Simulation summary

compound; case; functional; remark; valence band offset (GaSe-type AlTe's edge minus the polar layer's) [eV]; valence band edge of GaSe-type AlTe relative to the vacuum below the polar layer [eV]; conduction band offset (GaSe-type AlTe's edge minus the polar layer's) [eV]; conduction band edge of GaSe-type AlTe relative to the vacuum below the polar layer [eV]
monolayer GaSe-type AlTe on a polar monolayer of α-In2Se3-type In2S3; 1×1 on 1×1 cells, the polar layer strained to fit, the polar layer's dipole towards GaSe-type AlTe, which lies on its fourfold side; rev-vdW-DF2 with spin-orbit coupling; not checked against measurements; 0.199; -6.969; 0.970; -5.253